According to DFT-LDA, PtRh₂Sc₃ [P4/mmm] ((001) biaxial strain, ε = -3%) (remark: doubtful: the k-mesh, or the interpolation on it, may be too coarse) has a density of states within about 0.2 eV of the Fermi energy of 0.413 states/eV per atom, an E_strain of 18.32 meV per atom and an average in-plane stress (σxx + σyy)/2 (tensile > 0) of -3.913 GPa.

At the GGA-PBEsol level, W3MoO12 [I4mm] (at 3 GPa) (remark: doubtful) shows a hole conductivity effective mass (directional harmonic mean) of 1.633 m0.

According to PET-OMAD-S (machine-learned potential), Hg₈Pt [I4/mmm] has an atomic volume of 20.8 Å³/atom.

At the BEEF-vdW level, SrAs4O6Br2 [I4/mmm] shows an enthalpy of formation of -1.15 eV atom⁻¹.

At the GGA-PBEsol level, Ti₂WV₃C₆ [P-3m1] shows an atomic volume of 9.4 Å³/atom.

According to r2SCAN+rVV10, FeMnSe₂ [P-4m2] has a density of states within about 0.2 eV of the Fermi energy of 0.474 states/eV per atom, an average band velocity magnitude at EF of 3.642 10⁵ m/s, a spin polarization near the Fermi level of 0.77 % and a maximum local spin moment of 2.792 μ_B.

According to QSGW, CuCsSe [P6₃/mmc] (with the lattice vectors of TlCuSe) has a calculated band gap of 2.39 eV.

According to HSE, Fe4CoNi15 [P4/mmm] (-1% uniaxial strain along [110]) has a density of states within about 0.4 eV of the Fermi energy of 0.253 states/eV per atom, a spin polarization near the Fermi level of -21.85 % and a maximum local spin moment of 3.501 μ_B.